[HISS + transition-state theory with r2SCAN prefactors] low-density a-InGaZnO4 containing one V_O, ρ = 5.24 g cm⁻³, 168-atom sample no. 1 (remark: a learned potential made the glass; not checked against measurements; corrected for the glass's own relaxation): lg(D / cm² s⁻¹) at 100 °C, Fermi level at E_C, with trapping at charge 0 = -37.3, lg(D / cm² s⁻¹) at 200 °C, Fermi level at E_C, with trapping at charge 0 = -29.6, lg(D / cm² s⁻¹) at 300 °C, Fermi level at E_C, with trapping at charge 0 = -24.6, lg(D / cm² s⁻¹) at 400 °C, Fermi level at E_C, with trapping at charge 0 = -21.1
[DD-PBE0 + transition-state theory with r2SCAN prefactors] O vacancy in amorphous In–Ga–Zn–O with a cation ratio In:Ga:Zn of 2:1:2, 161-atom sample no. 1 (remark: a learned potential made the glass; not checked against measurements; corrected for the glass's own relaxation): common logarithm of the defect's diffusion coefficient in cm² s⁻¹, charge state +2, 100 °C = -18.8, common logarithm of the defect's diffusion coefficient in cm² s⁻¹, charge state +2, 200 °C = -15.3, common logarithm of the defect's diffusion coefficient in cm² s⁻¹, charge state +2, 300 °C = -13.1, common logarithm of the defect's diffusion coefficient in cm² s⁻¹, charge state +2, 400 °C = -11.5
[HSE06 + transition-state theory with r2SCAN prefactors] H_i defect in amorphous Ga-Zn oxide, cation ratio Ga:Zn = 5:1, 174-atom sample no. 8 (remark: a learned potential made the glass; the activation energy is too high, to judge by measurements): common logarithm of the defect's diffusion coefficient in cm² s⁻¹, charge state +1, 100 °C = -18.7, common logarithm of the defect's diffusion coefficient in cm² s⁻¹, charge state +1, 200 °C = -14.9, common logarithm of the defect's diffusion coefficient in cm² s⁻¹, charge state +1, 300 °C = -12.4, common logarithm of the defect's diffusion coefficient in cm² s⁻¹, charge state +1, 400 °C = -10.7
[HSE06 + transition-state theory with r2SCAN prefactors] interstitial H in amorphous In-Ga-Zn oxide (In:Ga:Zn = 1:3:6), 154-atom sample no. 2 (remark: a learned potential made the glass; the activation energy is too high, to judge by measurements): lg(D / cm² s⁻¹) at 100 °C, Fermi level at E_C, with trapping at charge -1 = -18.1, lg(D / cm² s⁻¹) at 200 °C, Fermi level at E_C, with trapping at charge -1 = -14.4, lg(D / cm² s⁻¹) at 300 °C, Fermi level at E_C, with trapping at charge -1 = -12.0, lg(D / cm² s⁻¹) at 400 °C, Fermi level at E_C, with trapping at charge -1 = -10.3
[HSE06 + transition-state theory with r2SCAN prefactors] H_i defect in amorphous Ga-Zn oxide, cation ratio Ga:Zn = 1:5, 150-atom sample no. 5 (remark: a learned potential made the glass; the activation energy is too high, to judge by measurements): common logarithm of the defect's diffusion coefficient in cm² s⁻¹, charge state +1, 100 °C = -18.2, common logarithm of the defect's diffusion coefficient in cm² s⁻¹, charge state +1, 200 °C = -14.4, common logarithm of the defect's diffusion coefficient in cm² s⁻¹, charge state +1, 300 °C = -11.9, common logarithm of the defect's diffusion coefficient in cm² s⁻¹, charge state +1, 400 °C = -10.1
[DD-PBE0 + transition-state theory with r2SCAN prefactors] H_i defect in amorphous In-Ga oxide, cation ratio In:Ga = 3:1, 180-atom sample no. 3 (remark: a learned potential made the glass; the activation energy is too high, to judge by measurements): common logarithm of the defect's diffusion coefficient in cm² s⁻¹, charge state +1, 100 °C = -17.3, common logarithm of the defect's diffusion coefficient in cm² s⁻¹, charge state +1, 200 °C = -13.9, common logarithm of the defect's diffusion coefficient in cm² s⁻¹, charge state +1, 300 °C = -11.7, common logarithm of the defect's diffusion coefficient in cm² s⁻¹, charge state +1, 400 °C = -10.2
[HSE06 + transition-state theory with r2SCAN prefactors] O vacancy in amorphous In–Zn–O with a cation ratio In:Zn of 1:3, 153-atom sample no. 4 (remark: a learned potential made the glass; not checked against measurements): common logarithm of the defect's diffusion coefficient in cm² s⁻¹, charge state +2, 100 °C = -18.0, common logarithm of the defect's diffusion coefficient in cm² s⁻¹, charge state +2, 200 °C = -14.8, common logarithm of the defect's diffusion coefficient in cm² s⁻¹, charge state +2, 300 °C = -12.8, common logarithm of the defect's diffusion coefficient in cm² s⁻¹, charge state +2, 400 °C = -11.4
[DD-PBE0 + transition-state theory with r2SCAN prefactors] an O vacancy in amorphous In-Ga-Zn oxide (In:Ga:Zn = 1:4:1), 174-atom sample no. 3 (remark: a learned potential made the glass; not checked against measurements): common logarithm of the defect's diffusion coefficient in cm² s⁻¹, charge state +2, 100 °C = -21.5, common logarithm of the defect's diffusion coefficient in cm² s⁻¹, charge state +2, 200 °C = -17.3, common logarithm of the defect's diffusion coefficient in cm² s⁻¹, charge state +2, 300 °C = -14.4, common logarithm of the defect's diffusion coefficient in cm² s⁻¹, charge state +2, 400 °C = -12.4
[HSE06 (relaxed in HSE06) + transition-state theory with r2SCAN prefactors] an O vacancy in amorphous In-Ga oxide (In:Ga = 1:5), 180-atom sample no. 8 (remark: a learned potential made the glass; not checked against measurements): common logarithm of the defect's diffusion coefficient in cm² s⁻¹, charge state +2, 100 °C = -21.5, common logarithm of the defect's diffusion coefficient in cm² s⁻¹, charge state +2, 200 °C = -17.2, common logarithm of the defect's diffusion coefficient in cm² s⁻¹, charge state +2, 300 °C = -14.5, common logarithm of the defect's diffusion coefficient in cm² s⁻¹, charge state +2, 400 °C = -12.5
[r2SCAN + transition-state theory] H_i defect in amorphous Ga-Zn oxide, cation ratio Ga:Zn = 1:2, 156-atom sample no. 6 (remark: a learned potential made the glass; the activation energy is too high, to judge by measurements; a lower path may be missing): lg(D / cm² s⁻¹) at 100 °C, Fermi level at E_C, with trapping at charge -1 = -16.3, lg(D / cm² s⁻¹) at 200 °C, Fermi level at E_C, with trapping at charge -1 = -13.0, lg(D / cm² s⁻¹) at 300 °C, Fermi level at E_C, with trapping at charge -1 = -10.8, lg(D / cm² s⁻¹) at 400 °C, Fermi level at E_C, with trapping at charge -1 = -9.3
[DD-PBE0 + transition-state theory with r2SCAN prefactors] O vacancy in amorphous In–Ga–O with a cation ratio In:Ga of 1:2, 180-atom sample no. 3 (remark: a learned potential made the glass; not checked against measurements; the highest saddle's energy is only estimated): lg(D / cm² s⁻¹) at 100 °C, Fermi level at E_C, with trapping at charge 0 = -22.0, lg(D / cm² s⁻¹) at 200 °C, Fermi level at E_C, with trapping at charge 0 = -17.3, lg(D / cm² s⁻¹) at 300 °C, Fermi level at E_C, with trapping at charge 0 = -14.2, lg(D / cm² s⁻¹) at 400 °C, Fermi level at E_C, with trapping at charge 0 = -12.1
[HISS + transition-state theory with r2SCAN prefactors] H interstitial in amorphous In-Ga-Zn-O (In:Ga:Zn = 1:1:4), 156-atom sample no. 3 (remark: a learned potential made the glass; the activation energy is too high, to judge by measurements): common logarithm of the defect's diffusion coefficient in cm² s⁻¹, charge state +1, 100 °C = -18.0, common logarithm of the defect's diffusion coefficient in cm² s⁻¹, charge state +1, 200 °C = -14.5, common logarithm of the defect's diffusion coefficient in cm² s⁻¹, charge state +1, 300 °C = -12.3, common logarithm of the defect's diffusion coefficient in cm² s⁻¹, charge state +1, 400 °C = -10.7